DFT results

* Ba3YInS6 (space group R-3c), 300 K: r2SCAN+rVV10 frequency below which heat is carried in 100 nm grains (50%) 49 cm-1, frequency below which heat is carried in 100 nm grains (90%) 171 cm-1
* Cs2HgSe2 (space group Pbam), at 300 K: r2SCAN+rVV10 frequency below which heat is carried in 100 nm grains (50%) 25 cm-1, frequency below which heat is carried in 100 nm grains (90%) 61 cm-1
* Ba2GeTe2Se2 (space group P21/m), at 600 K: r2SCAN+rVV10 frequency below which heat is carried in 100 nm grains (50%) 28 cm-1, frequency below which heat is carried in 100 nm grains (90%) 86 cm-1
* Pr2Ta2O7Cl2 (space group C2/m), 600 K: r2SCAN meta-GGA frequency below which heat is carried in 100 nm grains (50%) 82 cm-1, frequency below which heat is carried in 100 nm grains (90%) 353 cm-1
* Ca4CeN4 (space group C2/m), at 600 K: r2SCAN meta-GGA frequency below which heat is carried in 100 nm grains (50%) 79 cm-1, frequency below which heat is carried in 100 nm grains (90%) 251 cm-1
* La6WO12 (space group R-3), at 300 K: r2SCAN meta-GGA frequency below which heat is carried in 100 nm grains (50%) 60 cm-1, frequency below which heat is carried in 100 nm grains (90%) 161 cm-1
* Cd2SiO4 (space group Fddd), 600 K: r2SCAN meta-GGA frequency below which heat is carried in 100 nm grains (50%) 63 cm-1, frequency below which heat is carried in 100 nm grains (90%) 362 cm-1
* Sc2(TeO3)3 (space group P63/m), 300 K: r2SCAN meta-GGA frequency below which heat is carried in 100 nm grains (50%) 36 cm-1, frequency below which heat is carried in 100 nm grains (90%) 164 cm-1
* Y2SeS2 (space group Immm), at 300 K: r2SCAN+rVV10 frequency below which heat is carried in 100 nm grains (50%) 88 cm-1, frequency below which heat is carried in 100 nm grains (90%) 185 cm-1
* Hg(OH)F (space group P212121), 300 K: r2SCAN meta-GGA frequency below which heat is carried in 100 nm grains (50%) 40 cm-1, frequency below which heat is carried in 100 nm grains (90%) 121 cm-1
* Ba2CuTaO6 (space group Fm-3m), 600 K: r2SCAN meta-GGA frequency below which heat is carried in 100 nm grains (50%) 83 cm-1, frequency below which heat is carried in 100 nm grains (90%) 346 cm-1
* La3SbN2 (space group Pmmn), at 300 K: r2SCAN meta-GGA frequency below which heat is carried in 100 nm grains (50%) 68 cm-1, frequency below which heat is carried in 100 nm grains (90%) 184 cm-1
* Zn2Sn2Sb3As (space group C2), at 300 K: r2SCAN+rVV10 frequency below which heat is carried in 100 nm grains (50%) 48 cm-1, frequency below which heat is carried in 100 nm grains (90%) 100 cm-1
* Ba3Ge6O9N4 (space group P3), 300 K: r2SCAN meta-GGA frequency below which heat is carried in 100 nm grains (50%) 46 cm-1, frequency below which heat is carried in 100 nm grains (90%) 187 cm-1
* SmBS3 (space group Pna21), at 600 K: r2SCAN meta-GGA frequency below which heat is carried in 100 nm grains (50%) 41 cm-1, frequency below which heat is carried in 100 nm grains (90%) 101 cm-1
* NiFe2(PO4)2 (space group P21/c), 300 K: r2SCAN+U frequency below which heat is carried in 100 nm grains (50%) 82 cm-1, frequency below which heat is carried in 100 nm grains (90%) 182 cm-1
* EuCrTeO6 (space group P-31c), at 300 K: r2SCAN meta-GGA frequency below which heat is carried in 100 nm grains (50%) 83 cm-1, frequency below which heat is carried in 100 nm grains (90%) 305 cm-1
* ErCrTeO6 (space group P-31c), at 300 K: r2SCAN+U frequency below which heat is carried in 100 nm grains (50%) 91 cm-1, frequency below which heat is carried in 100 nm grains (90%) 309 cm-1
* Na2GeO3 (space group Cmc21), 600 K: r2SCAN meta-GGA frequency below which heat is carried in 100 nm grains (50%) 73 cm-1, frequency below which heat is carried in 100 nm grains (90%) 233 cm-1
* Li3AlSiO5 (space group Pna21), 300 K: r2SCAN meta-GGA frequency below which heat is carried in 100 nm grains (50%) 114 cm-1, frequency below which heat is carried in 100 nm grains (90%) 277 cm-1
* NaCrSe2 (space group R-3m), at 300 K: r2SCAN meta-GGA frequency below which heat is carried in 100 nm grains (50%) 95 cm-1, frequency below which heat is carried in 100 nm grains (90%) 161 cm-1
* Ca2Mg2GeSi (space group P4mm), 300 K: r2SCAN meta-GGA frequency below which heat is carried in 100 nm grains (50%) 87 cm-1, frequency below which heat is carried in 100 nm grains (90%) 197 cm-1
* CoCrF6 (space group P-1), at 600 K: r2SCAN+U frequency below which heat is carried in 100 nm grains (50%) 97 cm-1, frequency below which heat is carried in 100 nm grains (90%) 328 cm-1
* NiPtO4 (space group Cmmm), 300 K: r2SCAN+U frequency below which heat is carried in 100 nm grains (50%) 128 cm-1, frequency below which heat is carried in 100 nm grains (90%) 252 cm-1
* Al3O3N (space group Pnma), 300 K: r2SCAN meta-GGA frequency below which heat is carried in 100 nm grains (50%) 185 cm-1, frequency below which heat is carried in 100 nm grains (90%) 401 cm-1
* ZnTa2O6 (space group P321), at 600 K: r2SCAN meta-GGA frequency below which heat is carried in 100 nm grains (50%) 58 cm-1, frequency below which heat is carried in 100 nm grains (90%) 248 cm-1
* Mg3Nb2O8 (space group Cmce), at 600 K: r2SCAN meta-GGA frequency below which heat is carried in 100 nm grains (50%) 85 cm-1, frequency below which heat is carried in 100 nm grains (90%) 249 cm-1
* SrCu2GeS4 (space group P3221), 300 K: r2SCAN meta-GGA frequency below which heat is carried in 100 nm grains (50%) 42 cm-1, frequency below which heat is carried in 100 nm grains (90%) 65 cm-1
* Rb2ZnGeSe4 (space group I-42m), 300 K: r2SCAN+rVV10 frequency below which heat is carried in 100 nm grains (50%) 48 cm-1, frequency below which heat is carried in 100 nm grains (90%) 125 cm-1
* NaTlS2 (space group R-3m), at 300 K: r2SCAN meta-GGA frequency below which heat is carried in 100 nm grains (50%) 63 cm-1, frequency below which heat is carried in 100 nm grains (90%) 166 cm-1
* Sc2O2Se (space group P63/mmc), at 600 K: r2SCAN meta-GGA frequency below which heat is carried in 100 nm grains (50%) 125 cm-1, frequency below which heat is carried in 100 nm grains (90%) 260 cm-1
* FeIn2S4 (space group I-42m), 300 K: r2SCAN+rVV10 frequency below which heat is carried in 100 nm grains (50%) 51 cm-1, frequency below which heat is carried in 100 nm grains (90%) 86 cm-1